Relaxed structures from a DFT study of interstitial H near the interface of orthorhombic HfO2(100) on amorphous SiO2

They can include metastable forms and reference structures, such as a clean host or a free molecule. Learned potentials proposed many of the starting structures, and made any amorphous part.

A periodic cell (HHf50O174Si37, charge -1), relaxed in r2SCAN:
262
Lattice="11.2608 0 0 0.0512 11.2991 0 0 0 25.829" pbc="T T T"
O 6.724 0.957 0.142
O 7.338 8.906 0.19
O 9.262 1.879 0.267
O 2.769 6.155 0.271
O 2.386 10.872 0.322
O 4.745 4.037 0.538
O 0.076 6.546 0.558
Hf 2.466 1.866 0.903
Hf 9.079 4.056 0.94
Hf 1.073 4.867 0.868
Hf 0.132 8.575 0.865
Hf 4.656 5.892 1.15
Hf 6.875 10.608 1.308
Hf 10.479 0.65 1.431
Hf 5.9 2.738 1.417
Hf 8.233 7.36 1.361
Hf 3.587 9.558 1.368
O 4.25 1.473 1.772
O 10.885 3.636 1.823
O 8.799 10.764 1.793
O 1.888 8.462 1.92
O 6.564 6.103 1.961
O 1.028 1.116 2.448
O 7.739 3.291 2.448
O 2.081 3.441 2.38
O 4.272 7.908 2.52
O 9.946 7.909 2.471
O 5.362 10.128 2.514
O 8.905 5.572 2.563
O 11.074 10.206 2.603
O 6.519 1.034 2.743
O 3.46 5.602 2.755
O 7.495 8.679 2.9
O 0.844 6.046 3.018
O 3.059 10.693 3.085
O 9.833 1.617 3.152
O 5.373 3.789 3.156
Hf 2.471 7.279 3.534
Hf 0.327 2.859 3.604
Hf 7.071 5.064 3.65
Hf 9.333 9.648 3.619
Hf 4.7 0.566 3.681
Hf 10.324 6.298 3.94
Hf 7.992 1.794 4.022
Hf 3.481 4.067 4.024
Hf 5.687 8.536 3.966
Hf 1.258 10.839 3.972
O 3.487 1.957 4.467
O 10.332 4.207 4.503
O 5.859 6.495 4.511
O 1.296 8.729 4.505
O 8.113 11.024 4.521
O 0.54 1.294 5.019
O 9.566 8.075 5.003
O 5.076 10.31 5.045
O 7.325 3.531 5.096
O 2.765 5.82 5.15
O 1.706 3.545 5.207
O 8.478 5.802 5.186
O 3.964 8.055 5.195
O 10.716 10.337 5.218
O 6.169 1.279 5.303
O 0.164 6.492 5.738
O 6.96 8.777 5.673
O 2.467 11.037 5.735
O 9.163 2.007 5.784
O 4.689 4.251 5.751
Hf 0.116 8.578 6.22
Hf 2.327 1.796 6.263
Hf 9.119 4.077 6.263
Hf 4.583 6.331 6.256
Hf 6.877 10.834 6.255
Hf 10.366 0.617 6.59
Hf 1.393 5.123 6.635
Hf 8.136 7.382 6.556
Hf 3.667 9.638 6.586
Hf 5.887 2.871 6.656
O 6.436 6.197 7.111
O 1.947 8.495 7.122
O 4.15 1.722 7.174
O 10.936 3.938 7.161
O 8.682 10.776 7.159
O 0.864 1.126 7.586
O 9.893 7.928 7.617
O 5.433 10.197 7.639
O 7.659 3.426 7.724
O 3.187 5.63 7.702
O 8.79 5.661 7.811
O 4.303 7.938 7.82
O 11.04 10.158 7.789
O 6.547 1.149 7.94
O 2.024 3.367 7.905
O 7.533 8.522 8.325
O 9.777 1.717 8.436
O 5.281 3.923 8.428
O 0.798 6.228 8.35
O 3.104 10.758 8.37
Hf 9.228 9.695 8.846
Hf 4.762 0.637 8.923
Hf 0.214 2.872 8.92
Hf 6.958 5.2 8.883
Hf 2.532 7.402 8.852
Hf 1.252 10.779 9.122
Hf 10.202 6.4 9.158
Hf 7.936 1.922 9.325
Hf 3.444 4.033 9.313
Hf 5.714 8.672 9.261
O 1.233 8.721 9.647
O 5.697 6.571 9.67
O 10.295 4.324 9.813
O 8.263 11.206 9.941
O 3.545 1.946 9.958
O 0.659 1.214 10.088
O 2.739 5.818 10.242
O 9.588 8.138 10.214
O 5.166 10.43 10.231
O 10.697 10.339 10.332
O 7.295 3.706 10.402
O 8.403 5.955 10.376
O 3.889 8.172 10.504
O 6.182 1.452 10.584
O 1.618 3.531 10.588
O 4.649 4.291 11.037
O 11.279 6.541 11.01
O 6.991 8.912 10.951
O 2.283 10.81 11.1
O 9.128 2.199 11.152
Hf 4.467 6.387 11.409
Hf 0.152 8.637 11.418
Hf 2.199 1.554 11.471
Hf 9.034 4.266 11.477
Hf 9.977 0.408 11.648
Hf 6.739 10.927 11.63
Hf 1.259 5.255 11.821
Hf 8.231 7.535 11.818
Hf 5.922 3.049 12.069
O 6.383 6.337 12.136
O 1.842 8.216 12.289
Hf 3.369 9.479 12.281
O 10.838 3.981 12.492
O 0.316 1.474 12.59
O 8.468 11.03 12.563
O 3.034 5.8 12.805
O 3.502 1.013 12.919
O 9.887 8.163 12.865
O 10.987 10.293 12.918
O 8.781 5.787 12.979
O 6.123 1.268 13.086
O 4.624 7.731 13.135
O 5.198 10.359 13.057
O 1.925 3.288 13.211
O 7.473 3.787 13.214
Si 0.316 2.867 13.382
Si 6.103 7.208 13.546
O 7.299 8.242 13.532
O 4.57 3.422 13.562
Si 4.82 0.525 13.738
O 0.819 5.847 13.745
Si 10.323 9.263 14
Si 7.809 5.138 14.133
O 2.732 9.862 14.157
Si 3.184 3.516 14.338
Si 2.297 6.123 14.289
O 6.464 5.987 14.595
O 0.328 8.701 14.819
O 11.053 2.69 14.851
O 2.903 4.884 15.145
O 9.19 9.602 15.11
O 2.569 7.435 15.166
Si 1.904 8.918 15.155
O 4.794 0.714 15.365
O 2.848 2.346 15.414
O 8.661 4.988 15.496
O 0.373 0.293 15.993
Si 11.028 1.771 16.177
Si 4.097 1.86 16.312
O 9.457 1.603 16.53
O 5.002 3.219 16.5
O 9.419 7.357 16.46
Si 9.159 8.956 16.614
O 1.82 9.514 16.682
Si 9.338 5.773 16.756
O 10.742 5.018 17.06
Si 0.576 10.437 17.148
O 7.449 3.148 17.221
O 0.533 2.624 17.316
O 7.739 9.218 17.411
O 10.424 9.643 17.386
Si 5.999 3.643 17.706
O 3.655 1.408 17.808
Si 8.616 2.201 17.77
Si 11.013 3.802 18.112
O 6.062 5.199 18.179
O 8.584 5.583 18.166
O 0.898 11.209 18.534
O 7.936 0.985 18.569
O 9.649 3.085 18.663
Si 6.983 8.979 18.865
O 5.545 2.764 18.979
Si 7.285 5.871 19.059
O 5.354 9.065 19.106
Si 4.226 1.881 19.268
O 0.626 4.303 19.34
O 7.269 7.456 19.269
O 1.12 6.904 19.689
Si 8.313 0.186 19.918
O 7.627 10.05 19.899
Si 0.228 10.932 19.981
O 9.941 11.293 19.966
O 4.701 0.582 20.067
O 3.24 2.695 20.282
O 2.937 8.761 20.314
O 0.383 9.365 20.256
Si 1.095 5.428 20.369
O 7.393 5.234 20.538
Si 4.548 8.808 20.521
Si 1.434 8.211 20.611
O 2.596 5.139 20.858
O 5.03 4.393 21.038
O 0.861 0.551 21.102
O 7.905 1.109 21.161
Si 3.534 3.934 21.326
O 5.016 7.463 21.29
Si 4.629 0.217 21.645
O 4.939 9.941 21.614
Si 6.419 4.749 21.746
O 0.173 5.421 21.694
O 1.095 7.807 22.139
O 3.19 0.505 22.251
O 7.058 3.388 22.342
Si 7.149 1.782 22.396
Si 1.626 0.741 22.493
O 5.692 1.087 22.497
O 3.429 3.671 22.93
O 6.106 5.842 22.907
Si 0.46 6.495 22.893
Si 5.189 7.209 22.901
O 1.388 2.22 23.099
O 3.737 7.194 23.616
O 6.069 8.424 23.587
O 1.186 10.959 23.599
O 8.026 1.46 23.725
O 10.307 6.642 23.655
O 1.562 6.061 23.978
Si 2.567 2.862 24.05
Si 2.526 7.221 24.805
O 3.345 1.722 24.879
O 1.33 8.364 25.051
Si 10.078 6.314 25.236
Si 5.949 8.581 25.188
Si 1.075 11.099 25.187
Si 7.871 1.866 25.259
O 1.961 3.59 25.412
O 10.574 4.629 25.401
O 7.344 3.346 25.672
O 5.5 7.142 25.694
O 9.621 7.92 25.742
H 3.434 8.297 25.668
O 0.642 1.301 25.751
O 8.552 5.81 25.808
O 5.154 9.879 25.803
O 10.997 10.389 25.8

A periodic cell (HHf50O174Si37, charge -1), relaxed in r2SCAN:
262
Lattice="11.2608 0 0 0.0512 11.2991 0 0 0 25.829" pbc="T T T"
O 6.671 1.136 0.136
O 2.714 6.168 0.222
O 4.611 7.884 0.191
O 9.239 1.944 0.291
O 7.088 8.816 0.322
O 0.16 6.676 0.391
O 2.397 11.011 0.404
O 4.752 4.151 0.493
Hf 1.057 4.938 0.842
Hf 2.418 1.887 0.917
Hf 9.056 4.13 0.918
Hf 0.158 8.598 0.97
Hf 4.526 5.978 1.15
Hf 3.413 9.403 1.246
Hf 6.772 10.734 1.223
Hf 10.417 0.647 1.412
Hf 5.857 2.823 1.362
Hf 8.224 7.427 1.381
O 8.724 10.732 1.713
O 4.223 1.588 1.771
O 10.848 3.722 1.817
O 6.474 6.238 1.826
O 1.772 8.589 2.184
O 0.958 1.138 2.422
O 7.684 3.342 2.392
O 2.034 3.457 2.382
O 5.332 10.077 2.412
O 8.828 5.631 2.548
O 9.978 7.923 2.483
O 10.995 10.243 2.622
O 6.476 1.042 2.706
O 3.387 5.607 2.715
O 4.118 7.941 2.679
O 0.791 6.086 2.98
O 7.515 8.601 3.017
O 3.037 10.729 3.014
O 9.77 1.648 3.105
O 5.339 3.865 3.124
Hf 4.635 0.549 3.609
Hf 0.281 2.873 3.575
Hf 7.007 5.117 3.597
Hf 9.271 9.66 3.64
Hf 2.417 7.288 3.658
Hf 10.285 6.313 3.948
Hf 5.649 8.555 3.946
Hf 1.25 10.831 3.947
Hf 7.933 1.829 3.991
Hf 3.449 4.065 4.006
O 3.477 1.969 4.447
O 10.294 4.233 4.487
O 5.802 6.499 4.484
O 8.079 11.057 4.501
O 1.299 8.779 4.607
O 0.511 1.293 4.984
O 7.287 3.58 5.042
O 9.549 8.092 5.018
O 5.046 10.319 5.001
O 2.744 5.798 5.147
O 1.668 3.546 5.193
O 8.436 5.83 5.172
O 10.676 10.351 5.226
O 6.147 1.304 5.285
O 3.942 8.049 5.267
O 4.655 4.253 5.739
O 0.164 6.514 5.717
O 6.918 8.793 5.689
O 2.461 11.06 5.709
O 9.121 2.03 5.751
Hf 2.295 1.8 6.241
Hf 9.073 4.098 6.239
Hf 0.074 8.611 6.249
Hf 6.835 10.852 6.237
Hf 4.56 6.325 6.276
Hf 10.323 0.636 6.566
Hf 5.85 2.878 6.635
Hf 1.353 5.119 6.638
Hf 8.1 7.402 6.552
Hf 3.631 9.648 6.588
O 10.897 3.947 7.144
O 6.408 6.211 7.105
O 8.641 10.785 7.148
O 4.116 1.739 7.165
O 1.911 8.532 7.164
O 0.825 1.136 7.558
O 9.855 7.935 7.627
O 5.394 10.21 7.62
O 7.62 3.434 7.695
O 3.148 5.64 7.697
O 8.758 5.667 7.801
O 10.995 10.176 7.792
O 6.512 1.157 7.929
O 1.988 3.375 7.904
O 4.266 7.946 7.852
O 0.763 6.237 8.342
O 7.499 8.531 8.332
O 9.74 1.725 8.419
O 5.246 3.938 8.418
O 3.07 10.785 8.366
Hf 9.188 9.707 8.845
Hf 4.729 0.647 8.911
Hf 0.182 2.87 8.906
Hf 6.929 5.203 8.876
Hf 2.498 7.407 8.862
Hf 1.22 10.779 9.115
Hf 10.167 6.408 9.154
Hf 7.903 1.925 9.309
Hf 3.414 4.032 9.315
Hf 5.683 8.674 9.261
O 5.672 6.571 9.674
O 1.201 8.727 9.658
O 10.27 4.327 9.799
O 8.225 11.211 9.936
O 3.52 1.952 9.96
O 0.645 1.217 10.068
O 2.714 5.816 10.244
O 9.555 8.147 10.217
O 5.141 10.437 10.213
O 10.663 10.348 10.333
O 7.272 3.705 10.383
O 8.375 5.957 10.365
O 3.863 8.172 10.527
O 6.153 1.458 10.578
O 1.591 3.531 10.593
O 4.625 4.286 11.037
O 11.249 6.542 11.005
O 6.955 8.91 10.959
O 9.104 2.197 11.135
O 2.251 10.805 11.102
Hf 4.444 6.381 11.418
Hf 0.117 8.641 11.421
Hf 2.173 1.55 11.469
Hf 9.013 4.261 11.457
Hf 6.705 10.927 11.62
Hf 9.939 0.406 11.651
Hf 1.229 5.256 11.819
Hf 8.2 7.532 11.815
Hf 5.896 3.043 12.065
O 6.361 6.317 12.141
O 1.804 8.208 12.294
Hf 3.332 9.469 12.28
O 10.817 3.974 12.479
O 0.287 1.468 12.576
O 8.43 11.028 12.561
O 3.004 5.788 12.806
O 3.467 0.997 12.925
O 9.86 8.152 12.867
O 10.947 10.289 12.922
O 8.767 5.777 12.954
O 5.168 10.343 13.039
O 6.087 1.256 13.079
O 1.905 3.261 13.227
O 7.464 3.769 13.195
O 4.606 7.702 13.157
Si 0.29 2.86 13.373
O 7.278 8.222 13.537
O 4.55 3.406 13.566
Si 6.087 7.18 13.557
Si 4.79 0.503 13.733
O 0.793 5.823 13.754
Si 10.294 9.25 14.003
Si 7.814 5.115 14.114
O 2.717 9.84 14.164
Si 2.273 6.098 14.294
Si 3.167 3.487 14.352
O 6.477 5.96 14.602
O 11.008 2.678 14.835
O 0.307 8.698 14.817
O 2.886 4.861 15.149
O 9.156 9.567 15.117
O 2.538 7.411 15.173
Si 1.884 8.899 15.159
O 4.778 0.668 15.362
O 2.858 2.325 15.446
O 8.708 4.944 15.448
O 0.384 0.267 15.914
Si 11.046 1.742 16.149
Si 4.106 1.809 16.332
O 9.501 7.317 16.418
O 5.037 3.146 16.522
O 9.495 1.534 16.555
Si 9.169 8.9 16.613
Si 9.41 5.73 16.69
O 1.801 9.498 16.686
O 10.809 4.981 17.028
Si 0.559 10.445 17.108
O 0.578 2.599 17.268
O 7.493 3.053 17.252
O 7.749 9.058 17.443
O 10.407 9.652 17.368
Si 6.042 3.551 17.725
O 3.7 1.341 17.837
Si 8.678 2.133 17.808
Si 11.073 3.769 18.088
O 8.632 5.526 18.076
O 6.104 5.115 18.169
O 0.809 0.02 18.443
O 8.038 0.911 18.633
O 9.717 3.05 18.659
Si 7.048 8.822 18.928
O 5.606 2.673 19.009
Si 7.367 5.745 19.017
Si 4.291 1.783 19.303
O 0.686 4.261 19.324
O 5.435 8.87 19.258
O 7.364 7.309 19.36
O 1.261 6.835 19.661
Si 8.408 0.051 19.946
O 0.564 9.325 19.945
O 7.732 9.915 19.902
Si 0.326 10.902 19.912
O 10.031 11.181 20.046
O 4.743 0.467 20.1
O 3.341 2.62 20.33
O 7.539 4.979 20.42
Si 1.179 5.373 20.358
O 3.043 8.672 20.436
Si 1.503 8.182 20.535
Si 4.643 8.651 20.693
O 2.668 5.056 20.861
O 0.998 0.418 21.085
O 5.128 4.351 21.126
O 7.978 0.889 21.232
Si 3.623 3.876 21.357
O 5.003 7.303 21.513
Si 4.704 0.106 21.687
Si 6.612 4.59 21.688
O 0.224 5.441 21.665
O 5.083 9.838 21.709
O 0.917 7.928 22.022
O 3.27 0.388 22.308
O 7.204 3.22 22.277
Si 7.231 1.628 22.42
Si 1.707 0.656 22.502
O 5.749 1.004 22.528
O 6.546 5.729 22.83
Si 0.421 6.59 22.809
O 3.452 3.623 22.946
Si 5.382 6.855 23.047
O 1.432 2.148 23.065
O 10.294 6.725 23.62
H 3.121 8.279 23.638
O 1.24 10.912 23.636
O 8.084 1.372 23.776
O 6.058 8.154 23.8
O 1.586 6.273 23.857
O 4.21 6.298 24.002
Si 2.553 2.853 24.052
Si 2.767 7.186 24.61
O 3.328 1.746 24.914
Si 7.875 1.956 25.246
Si 10.055 6.421 25.208
Si 5.728 8.774 25.235
Si 1.11 11.136 25.215
O 1.897 3.616 25.378
O 10.561 4.735 25.4
O 7.377 3.459 25.579
O 2.002 8.516 25.581
O 5.175 10.248 25.583
O 0.574 1.319 25.724
O 8.543 5.905 25.791
O 9.606 8.02 25.762
O 11.079 10.338 25.811

A periodic cell (HHf50O174Si37, charge -1), relaxed in r2SCAN:
262
Lattice="11.2608 0 0 0.0512 11.2991 0 0 0 25.829" pbc="T T T"
O 11.123 10.287 0.007
O 6.696 1.083 0.138
O 7.2 8.891 0.206
O 9.239 1.925 0.276
O 0.212 6.757 0.335
O 2.618 6.101 0.447
O 2.41 10.97 0.378
O 4.692 3.944 0.466
O 4.926 7.865 0.53
Hf 2.435 1.887 0.903
Hf 9.011 4.129 0.929
Hf 0.964 4.922 0.905
Hf 4.61 5.823 0.961
Hf 11.198 8.616 1.137
Hf 3.513 9.372 1.177
Hf 6.795 10.695 1.243
Hf 10.415 0.658 1.429
Hf 5.883 2.737 1.397
Hf 8.129 7.4 1.357
O 8.756 10.711 1.736
O 4.218 1.532 1.773
O 10.795 3.661 1.834
O 6.495 6.068 1.785
O 1.773 8.454 1.869
O 0.957 1.136 2.437
O 7.713 3.305 2.418
O 2.022 3.477 2.386
O 5.34 10.101 2.436
O 8.819 5.616 2.547
O 9.867 7.909 2.51
O 6.481 1.029 2.721
O 3.56 5.642 2.699
O 10.99 10.215 2.656
O 4.017 8.109 2.814
O 0.737 6.045 2.916
O 7.455 8.612 2.965
O 3.01 10.719 3.014
O 9.773 1.605 3.135
O 5.36 3.787 3.139
Hf 4.609 0.536 3.609
Hf 0.282 2.862 3.594
Hf 6.989 5.09 3.611
Hf 2.383 7.262 3.563
Hf 9.229 9.671 3.677
Hf 7.929 1.829 4.012
Hf 3.459 4.088 3.965
Hf 10.249 6.281 3.974
Hf 5.611 8.579 3.977
Hf 1.262 10.854 3.957
O 3.458 1.966 4.445
O 10.288 4.224 4.495
O 5.829 6.514 4.467
O 1.277 8.753 4.493
O 8.059 11.059 4.514
O 0.507 1.306 5.007
O 9.537 8.084 5.012
O 5.031 10.34 5.036
O 7.289 3.579 5.064
O 2.733 5.821 5.093
O 1.673 3.559 5.186
O 8.444 5.821 5.183
O 10.671 10.347 5.231
O 6.151 1.312 5.297
O 3.98 8.05 5.335
O 4.651 4.26 5.72
O 0.166 6.514 5.692
O 6.94 8.82 5.689
O 2.439 11.049 5.722
O 9.122 2.028 5.764
Hf 2.304 1.814 6.241
Hf 0.085 8.607 6.223
Hf 9.072 4.091 6.263
Hf 4.565 6.324 6.27
Hf 6.83 10.87 6.262
Hf 10.333 0.639 6.581
Hf 5.844 2.887 6.637
Hf 1.365 5.126 6.619
Hf 8.095 7.413 6.557
Hf 3.639 9.651 6.606
O 10.905 3.959 7.142
O 6.41 6.222 7.102
O 1.908 8.523 7.127
O 4.12 1.74 7.168
O 8.645 10.799 7.153
O 0.836 1.147 7.572
O 9.87 7.942 7.606
O 5.407 10.211 7.645
O 7.619 3.439 7.704
O 3.147 5.652 7.671
O 8.759 5.675 7.806
O 11.006 10.181 7.787
O 6.511 1.167 7.936
O 1.998 3.387 7.893
O 4.261 7.958 7.884
O 0.767 6.242 8.327
O 7.51 8.529 8.333
O 9.748 1.74 8.42
O 5.247 3.955 8.41
O 3.076 10.788 8.376
Hf 9.197 9.713 8.843
Hf 4.734 0.651 8.926
Hf 0.193 2.887 8.908
Hf 6.937 5.212 8.882
Hf 2.498 7.412 8.856
Hf 10.177 6.414 9.15
Hf 1.221 10.802 9.114
Hf 7.91 1.932 9.316
Hf 3.42 4.04 9.314
Hf 5.689 8.682 9.273
O 1.215 8.746 9.639
O 5.687 6.58 9.675
O 10.275 4.337 9.798
O 8.229 11.219 9.927
O 3.521 1.963 9.954
O 0.635 1.234 10.082
O 2.729 5.827 10.232
O 9.571 8.152 10.206
O 5.139 10.444 10.234
O 10.669 10.358 10.325
O 7.279 3.715 10.385
O 8.387 5.966 10.37
O 3.878 8.178 10.531
O 6.159 1.465 10.581
O 1.599 3.546 10.583
O 4.634 4.292 11.032
O 11.271 6.554 10.991
O 6.975 8.924 10.959
O 9.111 2.206 11.139
O 2.254 10.823 11.098
Hf 4.46 6.39 11.418
Hf 0.139 8.652 11.407
Hf 2.18 1.564 11.472
Hf 9.02 4.272 11.464
Hf 6.725 10.937 11.626
Hf 9.966 0.422 11.65
Hf 1.244 5.27 11.817
Hf 8.22 7.544 11.818
Hf 5.908 3.053 12.071
O 6.377 6.333 12.138
O 1.825 8.221 12.277
Hf 3.356 9.485 12.262
O 10.83 3.99 12.476
O 0.301 1.485 12.589
O 8.456 11.039 12.555
O 3.02 5.801 12.801
O 3.492 1.014 12.907
O 9.889 8.161 12.856
O 10.984 10.296 12.906
O 8.779 5.79 12.963
O 5.188 10.354 13.039
O 6.106 1.267 13.085
O 4.621 7.718 13.149
O 1.92 3.286 13.209
O 7.476 3.787 13.197
Si 0.306 2.883 13.376
O 7.296 8.236 13.535
O 4.564 3.426 13.562
Si 6.101 7.199 13.554
Si 4.804 0.513 13.73
O 0.81 5.847 13.746
Si 10.338 9.258 13.99
Si 7.821 5.133 14.123
O 2.741 9.858 14.144
Si 3.179 3.508 14.342
Si 2.291 6.118 14.29
O 6.48 5.977 14.598
O 11.04 2.713 14.844
O 0.345 8.702 14.808
O 2.896 4.877 15.144
Si 1.919 8.918 15.15
O 9.206 9.586 15.096
O 2.572 7.43 15.164
O 4.772 0.676 15.355
O 2.853 2.336 15.416
O 8.699 4.969 15.466
O 0.418 0.302 15.926
Si 11.068 1.773 16.158
Si 4.091 1.818 16.316
O 9.512 1.562 16.541
O 5.028 3.15 16.511
O 9.457 7.34 16.471
Si 9.202 8.946 16.601
Si 9.382 5.746 16.73
O 1.845 9.529 16.67
O 10.796 5.01 17.039
Si 0.604 10.47 17.109
O 0.586 2.633 17.284
O 7.477 3.03 17.257
O 7.787 9.224 17.383
O 10.464 9.658 17.356
Si 6.027 3.538 17.728
O 3.643 1.354 17.806
Si 8.685 2.135 17.802
Si 11.059 3.795 18.097
O 8.614 5.468 18.11
O 6.087 5.098 18.179
O 0.848 0.023 18.456
O 8.084 0.899 18.63
O 9.715 3.053 18.661
Si 7.089 8.916 18.849
O 5.563 2.639 18.986
Si 7.33 5.79 19.012
O 7.379 7.376 19.145
O 5.488 9.032 19.149
Si 4.224 1.784 19.278
O 0.652 4.3 19.342
O 1.266 6.875 19.681
O 7.798 9.919 19.905
Si 0.381 10.924 19.936
Si 8.456 0.062 19.957
O 0.705 9.368 20.043
O 4.644 0.464 20.074
O 10.078 11.163 20.063
O 3.259 2.614 20.302
Si 1.18 5.409 20.358
O 3.191 8.578 20.428
O 7.452 5.164 20.488
Si 1.635 8.187 20.571
Si 4.81 8.686 20.62
O 2.671 5.074 20.834
O 5.094 4.262 21.047
O 1.017 0.497 21.086
O 8.013 0.935 21.218
Si 3.583 3.859 21.329
O 5.471 7.403 21.319
Si 4.684 0.138 21.666
Si 6.507 4.652 21.704
O 0.261 5.472 21.694
O 5.109 9.888 21.683
O 1.102 7.918 22.085
O 7.217 3.299 22.237
O 3.269 0.403 22.35
O 5.735 1.093 22.441
Si 7.226 1.704 22.368
Si 1.705 0.685 22.519
H 3.688 7.174 22.644
Si 0.519 6.601 22.837
O 3.409 3.665 22.937
O 6.202 5.662 22.916
Si 5.127 6.934 22.967
O 1.405 2.174 23.082
O 1.206 10.934 23.637
O 8.049 1.423 23.743
O 10.398 6.768 23.651
O 5.864 8.178 23.799
O 1.694 6.192 23.868
Si 2.524 2.885 24.059
O 4.313 6.261 24.539
Si 2.806 6.894 24.827
O 3.294 1.753 24.898
Si 7.869 1.938 25.235
Si 10.073 6.448 25.22
O 2.681 8.464 25.165
Si 1.119 11.13 25.222
Si 5.746 8.75 25.269
O 1.873 3.631 25.399
O 10.553 4.765 25.451
O 7.357 3.432 25.613
O 5.149 10.211 25.643
O 0.573 1.302 25.749
O 8.536 5.905 25.76
O 9.565 8.009 25.788
